Task: estimate the DFT-PBEsol result for a neutral vacancy on the As sublattice (next to 2 Al and 2 Ga) in Al2GaAs3 (space group Imm2, No. 44) (30-atom cell) (remark: doubtful).
Answer: cell spin magnetic moment 0.330 μ_B and highest spin magnetic moment among all atomic sites 0.035 μ_B